Computed values

r²SCAN predicts that the recoil ejection of W from the surface of bare W(100) slab (recoil direction 25° off the outward surface normal, random unblocked azimuth, given to an outermost W atom with 9 W-W bonds to the surface, 0.80 nm² supercell, 0 K) has a mean W-W bond length between it and the surface before the kick of 2.90 Å, a Bader partial charge on the recoil tungsten atom before it is kicked of -0.13 e and a mean Bader charge ⟨q_W⟩ of its bonding partners before the recoil of -0.02 e.